Simulation summary

niobium monoxide [No. 221] by MN12-L => N(E) within ~0.4 eV of EF 0.381 states/eV per atom
Ti-Cd-Cu compound Ti8CdCu3 [No. 12] by optB88-vdW => N(E) within ~0.4 eV of EF 0.943 states/eV per atom
lithium oxide [No. 136], N atom occupying an O lattice site (NO), sublattice concentration 1/8 by SCAN (remark: doubtful: it includes the strain energy of another functional's geometry) => ΔE_sub 5.63 eV
Nb-Ru compound Nb3Ru [No. 63], (110) surface, slab thickness = 10.4 Å by r²SCAN => WF 3.61 eV
chromium nitride [No. 87], (110) surface, slab thickness = 15.9 Å by HSE => N(E) within ~0.2 eV of EF 0.435 states/eV per atom
calcium zirconium tantalum nitride (Ca3ZrTa3N8) [No. 166], neutral Ta vacancy (VTa), supercell of 30 atoms by HSE => N(E) within ~0.4 eV of EF 0.209 states/eV per atom
Sc-Ru-Rh-Sn compound Sc4RuRh2Sn [No. 166], Zn atom occupying a Sn lattice site (ZnSn), sublattice concentration 1/4 by HSE => N(E) within ~0.4 eV of EF 0.385 states/eV per atom
BaAgSbSe3 [No. 11] by GGA-PBEsol (remark: doubtful) => static εr 46.0
TiTe5 [Cmcm], sheet, 1 layer by MGGAC => N(E) within ~0.2 eV of EF 0.154 states/eV per atom
MgYNi2Si2 [P-3m1], (10-10) surface, 7.0 Å film by GGA-PBEsol => E_surf 2.14 J/m2
Ga3Al3AsSb5 [No. 156], neutral Ga antisite on the Al site (GaAl) (site 3 of 3), supercell size: 36 atoms, reference: pure elements by GGA-PBEsol => formation energy 0.18 eV
lead(II) oxide [No. 186], isolated sheet, 2 monolayers by r²SCAN (remark: doubtful) => electron affinity χ 2.27 eV
V-Cu compound V3Cu [No. 65], (010) surface, slab thickness = 3.9 Å by GGA-PBEsol => E_surf 2.44 J/m2
magnesium thallium chloride (MgTl2Cl4) [No. 12], (001) surface, slab thickness = 15.1 Å by r²SCAN => calculated E_gap 3.83 eV
Hg3Zn2SeTe4 [No. 44] by HISS => calculated E_gap 0.86 eV
In2Ga4AsSb5 [No. 156], Bi atom occupying a Sb lattice site (BiSb) (site 3 of 5), sublattice concentration 1/15 by r2SCAN+D3(BJ)-ATM => calculated HOMO-LUMO gap 0.000 eV